Calculated properties

DFT (r2SCAN) gives Ga diffusion in bulk hcp Ru (remark: this method missed its lab check) a migration energy of the substitutional gallium–ruthenium vacancy complex of 2.16 eV.